First-principles data

compound & case & functional & remark & result \\
\hline
amorphous indium-zinc oxide (2:1 In:Zn) & In atom (bonded to 5 O at 2.12 to 2.15 Å), undefected host, quenched structure no. 5 & r2SCAN & such values missed their lab check, which had only other elements; a learned potential made the glass & indium-115 quadrupolar coupling C_Q 143 MHz; ηQ 0.50 \\
non-crystalline In–Ga–Zn oxide with [In]:[Ga]:[Zn] = 2:1:1 & In atom (bonded to 4 O and 1 H; to 6 O without the defect; 1.97 Å from the defect) at an O vacancy holding two H (charge 0; as two H on metals; the missing O was bonded to 1 In, 2 Ga and 1 Zn; nearest metals Ga at 1.7 Å, Zn at 1.8 Å, In at 2.2 Å, Ga at 3.1 Å and In at 3.7 Å) & r2SCAN & such values missed their lab check, which had only other elements; a learned potential made the glass & indium-115 quadrupolar coupling C_Q 208 MHz; ηQ 0.51 \\
non-crystalline In–Ga–Zn oxide with [In]:[Ga]:[Zn] = 2:3:1 & In atom (bonded to 5 O; to 6 O without the defect; 2.92 Å from the defect) at an O vacancy (charge +2; the missing O was bonded to 1 In and 2 Ga; nearest metals Ga at 1.9 Å, In at 2.0 Å, Ga at 2.2 Å, In at 2.9 Å and Ga at 3.6 Å) & LAK on r²SCAN geometries & such values missed their lab check, which had only other elements; a learned potential made the glass; includes a lasting rearrangement of the glass & indium-115 quadrupolar coupling C_Q -89 MHz \\
non-crystalline In–Ga–Zn oxide with [In]:[Ga]:[Zn] = 10:1:1 & In atom (bonded to 5 O; 2.89 Å from the defect) at interstitial H (charge -1; as H on metal; nearest metals Ga at 1.6 Å, In at 2.9 Å, In at 3.1 Å, Zn at 3.2 Å and In at 3.3 Å) & HSE06 on r²SCAN geometries & such values missed their lab check, which had only other elements; a learned potential made the glass; the structure isn't a minimum in HSE06; usually not the lowest form at this charge & indium-115 quadrupolar coupling C_Q 303 MHz \\
amorphous In₂O₃ & In atom (with a share of the trapped electrons; neighbours O at 2.11, 2.15, 2.24 and 2.38 Å; nearest metal In at 3.15 Å; 2.01 Å from the defect) at an O vacancy (charge 0; the missing O was bonded to 4 In; nearest metals In at 2.0 Å, In at 2.1 Å, In at 2.3 Å, In at 2.8 Å and In at 3.4 Å) & r2SCAN & such values missed their lab check, which had only other elements; a learned potential made the glass; the structure isn't a minimum in HSE06; it may ionize in a larger cell & indium-115 quadrupolar coupling C_Q 345 MHz; ηQ 0.71 \\
non-crystalline In–Ga–Zn oxide with [In]:[Ga]:[Zn] = 5:1:3 & In atom (bonded to 6 O; 2.62 Å from the defect) at interstitial H (charge +1; as a hydroxyl; nearest metals Ga at 2.5 Å, In at 2.6 Å, In at 2.6 Å, In at 2.9 Å and In at 3.1 Å) & LAK on r²SCAN geometries & such values missed their lab check, which had only other elements; a learned potential made the glass & indium-115 quadrupolar coupling C_Q -179 MHz \\
amorphous In-Zn oxide (In:Zn = 5:1) & In atom (bonded to 5 O; to 6 O without the defect; 2.50 Å from the defect) at an O vacancy with one H 4.1 Å away (charge +1; as H on metal; the missing O was bonded to 4 In; the metals nearest to the vacant site are In at 2.2 Å, In at 2.3 Å, In at 2.5 Å, In at 2.7 Å and Zn at 2.9 Å) & r2SCAN & such values missed their lab check, which had only other elements; a learned potential made the glass; the sign means little, as η is near 1 & indium-115 quadrupolar coupling C_Q -235 MHz; ηQ 0.95 \\
amorphous indium-zinc oxide (1:3 In:Zn) & In atom (bonded to 6 O; 2.76 Å from the defect) at interstitial H (charge +1; as a hydroxyl; nearest metals Zn at 2.3 Å, Zn at 2.5 Å, In at 2.8 Å, In at 2.8 Å and In at 3.0 Å) & HSE06 on r²SCAN geometries & such values missed their lab check, which had only other elements; a learned potential made the glass; includes a lasting rearrangement of the glass & indium-115 quadrupolar coupling C_Q 29 MHz \\
non-crystalline In–Ga–Zn oxide with [In]:[Ga]:[Zn] = 2:1:2 & In atom (bonded to 5 O; 3.85 Å from the defect) (the higher in coupling of 2 such) at an O vacancy holding one H (charge +1; as H on metal; the missing O was bonded to 2 In and 1 Ga; nearest metals In at 2.0 Å, Ga at 2.0 Å, In at 2.1 Å, Ga at 3.2 Å and Zn at 3.6 Å) & LAK on r²SCAN geometries & such values missed their lab check, which had only other elements; a learned potential made the glass; includes a lasting rearrangement of the glass & indium-115 quadrupolar coupling C_Q -147 MHz \\
non-crystalline In–Ga–Zn oxide with [In]:[Ga]:[Zn] = 3:2:1 & In atom (bonded to 5 O; to 6 O without the defect; 2.92 Å from the defect) at interstitial H (charge +1; as a hydroxyl; nearest metals Ga at 2.4 Å, Ga at 2.6 Å, Ga at 2.6 Å, In at 2.6 Å and In at 2.9 Å) & r2SCAN & such values missed their lab check, which had only other elements; a learned potential made the glass & indium-115 quadrupolar coupling C_Q 212 MHz; ηQ 0.10 \\
non-crystalline In–Ga–Zn oxide with [In]:[Ga]:[Zn] = 1:1:4 & In atom (with a share of the trapped electrons; neighbours O at 2.11, 2.12 and 2.12 Å; nearest metal In at 2.80 Å; 1.77 Å from the defect) at an O vacancy with one H 3.6 Å away (charge -1; as H on metal; the missing O was bonded to 2 In and 2 Zn; the metals nearest to the vacant site are In at 1.8 Å, In at 2.1 Å, Zn at 2.3 Å, Zn at 2.4 Å and In at 3.5 Å) & LAK on r²SCAN geometries & such values missed their lab check, which had only other elements; a learned potential made the glass; it may ionize in a larger cell; metals trap two of the electrons, and in HSE06 such forms are almost never as stable as charge +1; the sign means little, as η is near 1 & indium-115 quadrupolar coupling C_Q -201 MHz; ηQ 0.89 \\
non-crystalline In–Ga–Zn oxide with [In]:[Ga]:[Zn] = 2:2:1 & In atom (bonded to 5 O; 2.98 Å from the defect) at interstitial H (charge +1; as a hydroxyl; nearest metals In at 2.7 Å, Zn at 2.9 Å, In at 3.0 Å, Zn at 3.0 Å and In at 3.0 Å) & HSE06 on r²SCAN geometries & such values missed their lab check, which had only other elements; a learned potential made the glass; includes a lasting rearrangement of the glass & indium-115 quadrupolar coupling C_Q 408 MHz \\
amorphous In-Zn oxide (In:Zn = 1:2) & In atom (bonded to 5 O at 2.06 to 2.29 Å), defect-free, quenched sample 4 & HSE06 on r²SCAN geometries & such values missed their lab check, which had only other elements; a learned potential made the glass & indium-115 quadrupolar coupling C_Q -78 MHz \\
amorphous In-Ga-Zn oxide (In:Ga:Zn = 4:1:1) & In atom (bonded to 6 O; 3.70 Å from the defect) at an O vacancy with one H 4.2 Å away (charge -1; as H on metal; the missing O was bonded to 1 In and 2 Ga; the metals nearest to the vacant site are Zn at 1.7 Å, In at 1.8 Å, In at 2.3 Å, In at 2.4 Å and Ga at 3.5 Å) & HSE06 on r²SCAN geometries & such values missed their lab check, which had only other elements; a learned potential made the glass; metals trap two of the electrons, and in HSE06 such forms are almost never as stable as charge +1 & indium-115 quadrupolar coupling C_Q -171 MHz \\
amorphous indium-gallium oxide (2:1 In:Ga) & In atom (with a share of the trapped electrons; neighbours O at 2.14, 2.20 and 2.38 Å; nearest metal In at 3.33 Å; 2.53 Å from the defect) at interstitial H (charge -1; as a hydroxyl; nearest metals Ga at 2.4 Å, In at 2.5 Å, In at 2.7 Å, In at 2.9 Å and In at 3.0 Å) & r2SCAN & such values missed their lab check, which had only other elements; a learned potential made the glass; the structure isn't a minimum in HSE06; it may ionize in a larger cell; metals trap two of the electrons, and in HSE06 such forms are almost never as stable as charge +1; the sign means little, as η is near 1 & indium-115 quadrupolar coupling C_Q -257 MHz; ηQ 0.92 \\
amorphous In-Ga-Zn oxide (In:Ga:Zn = 1:2:1) & In atom (bonded to 5 O; 3.08 Å from the defect) at an O vacancy (charge +2; the missing O was bonded to 1 In, 1 Ga and 1 Zn; nearest metals Ga at 1.9 Å, Zn at 2.1 Å, In at 3.0 Å, In at 3.1 Å and In at 3.4 Å) & HSE06 on r²SCAN geometries & such values missed their lab check, which had only other elements; a learned potential made the glass; the structure isn't a minimum in HSE06; includes a lasting rearrangement of the glass; the sign means little, as η is near 1 & indium-115 quadrupolar coupling C_Q -202 MHz \\
amorphous indium-zinc oxide (1:1 In:Zn) & In atom (bonded to 5 O; to 4 O without the defect; 3.41 Å from the defect) at an O vacancy with one H 3.4 Å away (charge -1; as H on metal; the missing O was bonded to 3 In and 1 Zn; the metals nearest to the vacant site are Zn at 1.6 Å, In at 1.9 Å, In at 1.9 Å, In at 2.8 Å and In at 3.4 Å) & LAK on r²SCAN geometries & such values missed their lab check, which had only other elements; a learned potential made the glass; it may ionize in a larger cell; metals trap two of the electrons, and in HSE06 such forms are almost never as stable as charge +1 & indium-115 quadrupolar coupling C_Q -178 MHz \\
amorphous indium-gallium oxide (1:5 In:Ga) & In atom (bonded to 5 O; 3.81 Å from the defect) at an O vacancy (charge 0; the missing O was bonded to 2 In and 2 Ga; nearest metals Ga at 1.0 Å, Ga at 2.2 Å, In at 2.2 Å, In at 2.8 Å and Ga at 3.2 Å) & LAK on r²SCAN geometries & such values missed their lab check, which had only other elements; a learned potential made the glass & indium-115 quadrupolar coupling C_Q 156 MHz \\
non-crystalline In–Ga–Zn oxide with [In]:[Ga]:[Zn] = 1:1:2 & In atom (bonded to 5 O; 3.78 Å from the defect) at an O vacancy holding two H (charge 0; as two H on metals; the missing O was bonded to 1 Ga and 2 Zn; nearest metals Ga at 1.9 Å, Zn at 1.9 Å, Zn at 2.1 Å, Zn at 3.1 Å and Ga at 3.3 Å) & LAK on r²SCAN geometries & such values missed their lab check, which had only other elements; a learned potential made the glass & indium-115 quadrupolar coupling C_Q 188 MHz \\
non-crystalline In–Ga–Zn oxide with [In]:[Ga]:[Zn] = 5:1:6 & In atom (bonded to 6 O; to 5 O without the defect; 3.92 Å from the defect) at an O vacancy holding two H (charge 0; as two H on metals; the missing O was bonded to 1 In and 2 Zn; nearest metals Zn at 1.9 Å, In at 2.1 Å, Zn at 2.1 Å, Zn at 2.8 Å and Zn at 3.0 Å) & HSE06 on r²SCAN geometries & such values missed their lab check, which had only other elements; a learned potential made the glass; includes a lasting rearrangement of the glass & indium-115 quadrupolar coupling C_Q -321 MHz \\
amorphous indium-gallium oxide (3:1 In:Ga) & In atom (bonded to 5 O; to 6 O without the defect; 3.92 Å from the defect) at an O vacancy holding one H (charge -1; as H on metal; the missing O was bonded to 2 In and 2 Ga; nearest metals Ga at 1.8 Å, In at 2.3 Å, In at 2.6 Å, Ga at 3.4 Å and Ga at 3.5 Å) & HSE06 on r²SCAN geometries & such values missed their lab check, which had only other elements; a learned potential made the glass; the structure isn't a minimum in HSE06; it may ionize in a larger cell; metals trap two of the electrons, and in HSE06 such forms are almost never as stable as charge +1; includes a lasting rearrangement of the glass & indium-115 quadrupolar coupling C_Q 305 MHz \\
non-crystalline In–Ga–Zn oxide with [In]:[Ga]:[Zn] = 3:1:2 & In atom (neighbours O at 2.10, 2.14, 2.17, 2.25 and 2.33 Å; H at 1.90 Å; nearest metal In at 3.05 Å; 1.9 Å from the defect) at interstitial H (charge -1; as H on metal; nearest metals In at 1.9 Å, In at 2.0 Å, Zn at 2.3 Å, Zn at 2.8 Å and In at 3.2 Å) & r2SCAN & such values missed their lab check, which had only other elements; a learned potential made the glass; usually not the lowest form at this charge & indium-115 quadrupolar coupling C_Q -178 MHz; ηQ 0.85 \\
amorphous In-Ga-Zn oxide (In:Ga:Zn = 2:1:3) & In atom (bonded to 5 O; 2.72 Å from the defect) at interstitial H (charge +1; as a hydroxyl; nearest metals In at 2.6 Å, Ga at 2.6 Å, In at 2.7 Å, In at 3.1 Å and In at 3.2 Å) & r2SCAN & such values missed their lab check, which had only other elements; a learned potential made the glass; includes a lasting rearrangement of the glass & indium-115 quadrupolar coupling C_Q -148 MHz; ηQ 0.16 \\
non-crystalline In–Ga–Zn oxide with [In]:[Ga]:[Zn] = 4:2:3 & In atom (bonded to 5 O; 2.65 Å from the defect) at an O vacancy holding one H (charge -1; as H on metal; the missing O was bonded to 1 In, 1 Ga and 2 Zn; nearest metals Zn at 1.6 Å, Ga at 1.7 Å, Zn at 2.0 Å, In at 2.6 Å and Zn at 3.2 Å) & HSE06 on r²SCAN geometries & such values missed their lab check, which had only other elements; a learned potential made the glass; it may ionize in a larger cell; metals trap two of the electrons, and in HSE06 such forms are almost never as stable as charge +1 & indium-115 quadrupolar coupling C_Q 200 MHz \\
amorphous In-Ga-Zn oxide (In:Ga:Zn = 1:3:6) & In atom (bonded to 6 O; 3.59 Å from the defect) at interstitial H (charge -1; as H on metal; nearest metals Zn at 1.7 Å, Zn at 1.8 Å, Zn at 1.9 Å, Zn at 2.4 Å and Ga at 3.1 Å) & HSE06 on r²SCAN geometries & such values missed their lab check, which had only other elements; a learned potential made the glass; usually not the lowest form at this charge; includes a lasting rearrangement of the glass & indium-115 quadrupolar coupling C_Q -210 MHz \\
non-crystalline In–Ga–Zn oxide with [In]:[Ga]:[Zn] = 1:4:1 & In atom (bonded to 5 O; to 6 O without the defect; 2.70 Å from the defect) at an O vacancy (charge 0; the missing O was bonded to 3 In and 1 Ga; nearest metals Ga at 1.6 Å, In at 1.8 Å, In at 2.6 Å, In at 2.7 Å and Ga at 3.2 Å) & HSE06 on r²SCAN geometries & such values missed their lab check, which had only other elements; a learned potential made the glass; the sign means little, as η is near 1 & indium-115 quadrupolar coupling C_Q -139 MHz \\
amorphous indium-gallium oxide (1:1 In:Ga) & In atom (bonded to 5 O at 2.03 to 2.49 Å), undefected host, quenched structure no. 7 & r2SCAN & such values missed their lab check, which had only other elements; a learned potential made the glass & indium-115 quadrupolar coupling C_Q 256 MHz; ηQ 0.50 \\
non-crystalline In–Ga–Zn oxide with [In]:[Ga]:[Zn] = 3:1:1 & In atom (with a share of the trapped electrons; neighbours O at 2.15, 2.18, 2.23, 2.53 and 2.65 Å; nearest metal Zn at 3.13 Å; 1.75 Å from the defect) at an O vacancy (charge 0; the missing O was bonded to 2 In and 2 Zn; nearest metals In at 1.6 Å, In at 1.8 Å, Zn at 2.3 Å, Zn at 2.5 Å and Zn at 3.2 Å) & LAK on r²SCAN geometries & such values missed their lab check, which had only other elements; a learned potential made the glass; includes a lasting rearrangement of the glass & indium-115 quadrupolar coupling C_Q -210 MHz; ηQ 0.06 \\
amorphous indium-zinc oxide (1:5 In:Zn) & In atom (bonded to 5 O; 2.73 Å from the defect) at interstitial H (charge +1; as a hydroxyl; nearest metals Zn at 2.4 Å, Zn at 2.5 Å, Zn at 2.5 Å, Zn at 2.6 Å and In at 2.7 Å) & HSE06 on r²SCAN geometries & such values missed their lab check, which had only other elements; a learned potential made the glass & indium-115 quadrupolar coupling C_Q 120 MHz \\
amorphous indium-gallium oxide (1:2 In:Ga) & In atom (bonded to 6 O; 2.66 Å from the defect) at interstitial H (charge -1; as a hydroxyl; nearest metals Ga at 2.5 Å, In at 2.7 Å, Ga at 3.1 Å, In at 3.2 Å and Ga at 3.2 Å) & LAK on r²SCAN geometries & such values missed their lab check, which had only other elements; a learned potential made the glass; the structure isn't a minimum in HSE06; metals trap two of the electrons, and in HSE06 such forms are almost never as stable as charge +1; includes a lasting rearrangement of the glass & indium-115 quadrupolar coupling C_Q -193 MHz \\